Calculated properties

Q: What does r²SCANh give for LiMgAl7P8 [F-43m]?
A: The calculated VBM–CBM gap is 2.38 eV.

Q: What does r²SCAN+U give for Cu<sub>4</sub>FeGa<sub>3</sub>Rh<sub>2</sub>O<sub>11</sub> [P3m1]?
A: The elastic shear modulus is 52 GPa and the elastic modulus (E) is 143 GPa.

Q: What does PET-MAD, in a cluster expansion on structures that the potential relaxed and DFT didn't give for AgHg<sub>2</sub>InTe<sub>4</sub> [P-42m] (pair: Ag Hg)?
A: The disordering temperature T<sub>dis</sub> (MLIP-CE) is 160 K, the complete disordering temperature (MLIP-based cluster expansion) is 170 K, the fraction of antisite defects at 1000 K (ML potential cluster expansion) is 66.7 % and the chemical ordering energy from a cluster expansion fitted to a machine-learning potential is 7 meV/atom.

Task: estimate the DFT-r2SCAN result for MgAl<sub>2</sub>TiO<sub>6</sub> [Pna2<sub>1</sub>].
Answer: average volume per atom 9.8 Å3/atom

Q: What does r²SCAN+rVV10 give for HfWO<sub>5</sub> [Pnma]?
A: The calculated minimum direct band gap is 2.85 eV.

Q: What does DFT-HSE06 give for Cu<sub>3</sub>O<sub>2</sub>(O<sub>2</sub>) [P-1]?
A: The calculated minimum direct band gap is 2.74 eV, the ρ is 5.91 g/cm³ and the formation energy ΔE<sub>cp</sub> relative to the most competing phases is 139 meV/atom.

Q: What does a learned potential, on a structure that the potential relaxed and DFT didn't give for SrW<sub>2</sub>H<sub>6</sub> [P-1]?
A: The equilibrium volume V<sub>0</sub> from ML force field relaxation only (no DFT relaxation) is 8.97 Å3/atom, the MLIP formation energy (MLIP-relaxed structure, no DFT relaxation) is -0.061 eV atom⁻¹ and the energy relative to competing phases from a machine-learning potential, on a geometry optimized with the potential but not with DFT is 158 meV/atom.

Q: What does DFT-r2SCAN give for Ag<sub>3</sub>VS<sub>4</sub> [P-43m]?
A: The average volume per atom is 26.9 Å3/atom.

Task: estimate the DFT-r2SCAN result for TlVF<sub>3</sub> [P6<sub>3</sub>/mmc].
Answer: maximum local magnetic moment 2.15 Bohr magnetons, net magnetization 0.00 T and ferromagnetic stabilization energy relative to the lowest competing magnetic order -130.6 meV per magnetic atom

Q: What does PBEsol+DMFT at 600 K with a fixed double counting give for La3Co2Pd18Si6 [Immm] (double counting: fixed, bands: pbesol, kelvin: 600)?
A: The minimum of the magnetic-ion character at the VBM and at the CBM (DMFT, 0 if gapless or if the gap is set by a wide band) is 0.00 %.

Task: estimate the DFT-r2SCAN result for CaSiAs<sub>2</sub>S<sub>6</sub> [P2<sub>1</sub>/c].
Answer: average volume per atom 25.8 Å3/atom

Task: estimate the diffusion Monte Carlo on cohesion (with LDA's fixed nodes, against r²SCAN) result for MgSb2O6 [P42/mnm].
Answer: ΔE<sub>coh</sub> (DMC − DFT) 0.11 eV atom⁻¹